DFT results

Si/Ti-terminated TiSi(210) with one Ti atom 3.1 Å below the surface replaced by Ag (axes b < c < a) was studied in rev-vdW-DF2, where its z(Ag) − z(top atoms of clean surface) equals -2.87 Å, its displacement Δr of Ag from its nominal lattice site equals 0.28 Å, its d_min(Ag–Si) equals 2.60 Å, its d_min(Ag–Ti) equals 2.86 Å, its QTAIM charge of Ag equals -0.30 e and its max. host atom displacement equals 0.28 Å.

Within rev-vdW-DF2, substitutional Ag on the Ti site 1.0 Å below the Si-terminated C49-TiSi2(021) surface (axes a < c < b, Ag relaxes off the site) (remark: the real surface would probably be partly covered by its own adatoms) is found to have a z(Ag) − z(top atoms of clean surface) of 0.37 Å, a displacement Δr of Ag from its nominal lattice site of 1.70 Å, a d_min(Ag–Si) of 2.49 Å, a QTAIM charge of Ag of -0.18 e and a max. host atom displacement of 0.48 Å.